The band of the C-H stretch of CH3 bonded to N (one mode per cell) at the reacting site after the step O-H* + HfCp(NMe2)3 → O-Hf(NMe2)3* + CpH on α-cristobalite SiO₂(101) with a single-silanol density of 4.9 nm⁻² (slab model with a cell area of 1.6 nm²) was studied in rev-vdW-DF2 (remark: such values missed their lab check in r2SCAN+rVV10; the product may have lower forms), where its harmonic vibrational wavenumber ν̃ equals 3057 cm⁻¹.

Within r2SCAN+rVV10, the band of the bend of OH bonded to Ga (the higher in wavenumber of 2 such; one mode per cell) at the reacting site before the step O-H* + SiMe3(NMe2) → O-SiMe3* + HNMe2 on a-InGaZnO₄ terminated by OH at an areal density of 6.9 nm⁻² (slab model with a cell area of 1.2 nm²) (remark: such values missed their lab check in r2SCAN+rVV10; one small patch, and a learned potential made the glass) is found to have a harmonic vibrational wavenumber ν̃ of 987 cm⁻¹ and a harmonic frequency of the deuterated isotopologue (D replacing H) of 732 cm⁻¹.

Within rev-vdW-DF2, the band of the C-O stretch of CO bonded to Ru (the higher in wavenumber of 2 such; one mode per cell) at the reacting site after the step Ru(dmbd)(CO)3 → Ru(dmbd)(CO)2* + CO (dmbd = 2,3-dimethylbutadiene) on hydroxylated α-Al2O3(0001), with 15.3 bridging OH per nm² (1.4 nm² cell) (remark: such values missed their lab check in r2SCAN+rVV10; the product may have lower forms) is found to have a harmonic vibrational wavenumber ν̃ of 1974 cm⁻¹.

The band of the symmetric Mo-O stretch of O bonded to Mo (one mode per cell) at the reacting site before the step O-H* + O-MoO2Cl* → (O)2MoO2* + HCl (earlier: MoO2Cl2 binds at O-H and loses Cl as HCl) on (2×1)-reconstructed Si(100) surface with each dimer capped by one OH and one H and all OH on the same side of the row (slab model with a cell area of 1.2 nm²) was studied in rev-vdW-DF2, where its harmonic vibrational wavenumber ν̃ equals 970 cm⁻¹.

The band of the antisymmetric N-H stretch of NH2 bonded to Si (the higher in wavenumber of 2 such; one mode per cell) at the reacting site before the step N-H* + Hf(NMe2)4 → N-Hf(NMe2)3* + HNMe2 on amorphous Si₃N₄ with 4.3 NH₂/nm² and 4.3 NH/nm² (slab model with a cell area of 1.2 nm²) was studied in DFT-PBEsol (remark: such values missed their lab check in r2SCAN+rVV10; one small patch, and a learned potential made the glass), where its harmonic vibrational wavenumber ν̃ equals 3507 cm⁻¹.

Within DFT (r2SCAN), Be on In's site next to P on In's site in zinc-blende InP (F-43m) (charge 0, Cs symmetry, local vibrational mode: the 5th highest of 13 found about its light atoms) (remark: further local modes may be missing; may lie within the host's longitudinal optical band) is found to have an ω_harm of 357 cm⁻¹.

The band of the bend of OH bonded to Hf and Zr (mixed with the Zr-O stretch of OH bonded to Hf and Zr; symmetric Hf-O stretch of OH bonded to two Hf; the lower in wavenumber of 2 such; one mode per cell) at the reacting site after the step O-H* + ZrCl4 → O-ZrCl3* + HCl on hydroxylated monoclinic HfO2(-111), with 2.3 terminal OH and 2.3 bridging OH per nm² (1.3 nm² cell) was studied in r2SCAN+rVV10 (remark: such values missed their lab check in r2SCAN+rVV10; the product may have lower forms; less sure, as it couples to atoms that were held), where its harmonic vibrational wavenumber ν̃ equals 493 cm⁻¹.

Within DFT (r2SCAN), beryllium incorporated on the gallium sublattice complexed with fluorine incorporated on the nitrogen sublattice (BeGa–FN) in wurtzite GaN (P6₃mc) (charge +1, Cs symmetry, local vibrational mode: the 5th highest of 5, in a phonon gap) (remark: its lab check passed, but had no case like this) is found to have an ω_harm of 457 cm⁻¹ and a harmonic wavenumber after ¹⁴N → ¹⁵N isotope substitution at an N site 1.71 Å from the defect Be atom of 452 cm⁻¹.